Within r²SCAN+rVV10, Sb_Zn in ZnTe in F4̄3m is found to have a d_min(Sb–Te), q = +2 of 2.84 Å, a magnitude of the Sb displacement from its lattice site for defect charge +2 of 0.01 Å, a d_min(Sb–Zn), q = -1 of 2.59 Å, a magnitude of the Sb displacement from its lattice site for defect charge -1 of 1.02 Å, a d_min(Sb–Zn), q = -2 of 2.59 Å and a magnitude of the Sb displacement from its lattice site for defect charge -2 of 1.50 Å.